crystal, space group, method, bulk modulus [GPa]
Zr4Sb2O11, C2/c, r2SCAN, 103
rhombohedral Ag₁₇Pt₉Sn, "R3m, rhombohedral", r2SCAN, 146
trigonal ILaRh, "P3̄m1, trigonal", r2SCAN+rVV10, 38
monoclinic lithium zirconate, "C2/m, monoclinic", r2SCAN, 98
RbNaHg4, P6/mmm, r2SCAN+rVV10, 21
Zr3WN6, Ibca, r2SCAN, 235
gamma''-NbNi3, I4/mmm, r2SCAN, 230
pyrochlore Gd₂Mn₂O₇, -, r2SCAN, 207